At the SOGGA level, Sn3Ge2Se10 in P-3m1 shows a density of states within about 0.4 eV of the Fermi level of 0.333 states/eV per atom.

At the optB86b-vdW level, rhombohedral Nb1 Se12 Y6 in R-3, no. 148 shows a density of states within about 0.4 eV of the Fermi level of 0.498 states/eV per atom.